At the TPSS level, a magnesium dopant on a tin site in trigonal ordered Si0.5Ge0.25Sn0.25 (#156) (with 11.1% magnesium) shows a density of states within about 0.4 eV of the Fermi energy of 0.123 states/eV per atom.
At the DFT-LDA level, hexagonal TiMoN2 (#187) shows a density of states within about 0.4 eV of the Fermi energy of 0.338 states/eV per atom.
According to r²SCAN+SOC, Y2BiO2 (I4/mmm) (under -0.75% of biaxial strain in the (001) plane (on the ordered crystal's own axes)) has a density of states within about 0.4 eV of the Fermi energy of 0.123 states/eV per atom.
At the WC level, a gold dopant on a copper site in monoclinic Li2CuO2 (#12) (1-in-5 replacement) (remark: doubtful) shows a density of states within about 0.4 eV of the Fermi energy of 0.376 states/eV per atom.
At the rev-vdW-DF2 level, a neutral tungsten antisite on the niobium site in hexagonal NbWTe4 (#187) (24-atom supercell) (remark: doubtful) shows a density of states within about 0.4 eV of the Fermi energy of 0.358 states/eV per atom.
According to DFT (PBE), a neutral nitrogen antisite on the carbon site in trigonal HfZr2CN2 (#164) (24-atom supercell) has a density of states within about 0.4 eV of the Fermi energy of 0.299 states/eV per atom.
According to rVV10, an arsenic dopant on a tellurium site (site 3 of 5) in trigonal Ge2InSbTe5 (#156) (1-in-20 replacement) has a density of states within about 0.4 eV of the Fermi energy of 0.327 states/eV per atom.
At the DFT (PBEsol) level, a neutral Ga interstitial in GaNb4Se8 (F-43m) (26-atom cell) shows a density of states within about 0.4 eV of the Fermi energy of 0.401 states/eV per atom.
At the DFT (PBE) level, an isolated sheet of TaVNb2S8 shows a density of states within about 0.4 eV of the Fermi energy of 0.503 states/eV per atom, a spin polarisation near the Fermi level of 23.72 %, a largest atomic spin magnetic moment of 1.287 Bohr magnetons and a mixing energy relative to isostructural TaNbS4 and VNbS4 sheets of -5.512 meV per atom.
According to rev-vdW-DF2, monoclinic Pt9AuHg2P2 (#8) (well-separated dopants) has a density of states within about 0.4 eV of the Fermi energy of 0.360 states/eV per atom.
At the vdW-DF-cx level, Zr2TiN3 (Immm) shows a density of states within about 0.4 eV of the Fermi energy of 0.401 states/eV per atom.
At the DFT (PBEsol) level, a boron dopant on a nitrogen site (site 2 of 2) in beta-Nb2N (with 11.1% boron) shows a density of states within about 0.4 eV of the Fermi energy of 0.384 states/eV per atom.
According to RPBE, orthorhombic AgCu5Sn2 (#38) has a density of states within about 0.4 eV of the Fermi energy of 0.255 states/eV per atom.
According to PBE+D3(BJ), WMoTe4 (Pmn21) has a density of states within about 0.4 eV of the Fermi energy of 0.328 states/eV per atom.
According to vdW-DF2, a neutral C interstitial in Li2RhPtGa4 (R-3m) (32-atom cell) has a density of states within about 0.4 eV of the Fermi energy of 0.304 states/eV per atom.
At the WC level, a nitrogen dopant on a carbon site (site 1 of 2) in orthorhombic Hf2TiC3 (#71) (with 16.7% nitrogen) shows a density of states within about 0.4 eV of the Fermi energy of 0.181 states/eV per atom.
According to r2SCAN meta-GGA, cubic TiFe (#221) has a density of states within about 0.4 eV of the Fermi energy of 0.270 states/eV per atom.
According to PBE+D3(BJ), rhombohedral InBP2 (#160) has a density of states within about 0.4 eV of the Fermi energy of 0.080 states/eV per atom.
At the DFT (PBEsol) level, a lead dopant on a platinum site in fluorite-type PtGa2 (1-in-8 replacement) shows a density of states within about 0.4 eV of the Fermi energy of 0.371 states/eV per atom.
According to r2SCAN meta-GGA, ε-Ag3Sn (Pmmn) has a density of states within about 0.4 eV of the Fermi energy of 0.270 states/eV per atom.
According to MS2, hexagonal MgY (#187) has a density of states within about 0.4 eV of the Fermi energy of 1.121 states/eV per atom.
At the RPBE level, rhombohedral Ti3InO6 (#146) shows a density of states within about 0.4 eV of the Fermi energy of 0.533 states/eV per atom, a spin polarisation near the Fermi level of 77.95 % and a largest atomic spin magnetic moment of 0.947 Bohr magnetons.
At the DFT (PBE) level, an yttrium dopant on a scandium site in cubic ScFe2 (#227) (1-in-8 replacement) shows a density of states within about 0.4 eV of the Fermi energy of 0.835 states/eV per atom, a total magnetization of the cell of 22.44 Bohr magnetons and a largest atomic spin magnetic moment of 1.796 Bohr magnetons.
According to r2SCAN meta-GGA, a neutral As vacancy (site 4 of 6) in Zr2As3P (Pm) (24-atom cell) has a density of states within about 0.4 eV of the Fermi energy of 0.291 states/eV per atom.
According to DFT-LDA, tetragonal LaIrSi3 (#107) has a density of states within about 0.4 eV of the Fermi energy of 0.318 states/eV per atom.
According to DFT-LDA, rhombohedral WTi4C5 (#166) has a density of states within about 0.4 eV of the Fermi energy of 0.261 states/eV per atom.
According to DFT (PBE), a bromine dopant on a sulfur site (4-fold site) in monoclinic Nb4MnC2S4 (#10) (with 12.5% bromine) has a density of states within about 0.4 eV of the Fermi energy of 0.369 states/eV per atom, a spin polarisation near the Fermi level of -4.93 %, a total magnetization of the cell of 8.317 Bohr magnetons and a largest atomic spin magnetic moment of 3.744 Bohr magnetons.
According to r2SCAN meta-GGA, a zinc dopant on an aluminum site (site 1 of 2) in C14 ZrAl2 (#194) (1-in-24 replacement) has a density of states within about 0.4 eV of the Fermi energy of 0.372 states/eV per atom.
At the PBE+D3 level, cubic In3Sn (#225) (remark: doubtful) shows a density of states within about 0.4 eV of the Fermi energy of 0.444 states/eV per atom.
At the r2SCAN meta-GGA level, W substituting for Mo (3-fold site) in Hf2Mo2C3 (R3m) (1 in 8) shows a density of states within about 0.4 eV of the Fermi energy of 0.404 states/eV per atom.
At the r²SCAN+D3(BJ) level, a bismuth dopant on a tantalum site in hexagonal TaMoS2Se2 (#187) (1-in-4 replacement) shows a density of states within about 0.4 eV of the Fermi energy of 0.229 states/eV per atom.
At the PBE+D3(BJ) level, a neutral platinum vacancy in trigonal PtSTe (#156) (27-atom supercell) shows a density of states within about 0.4 eV of the Fermi energy of 0.359 states/eV per atom.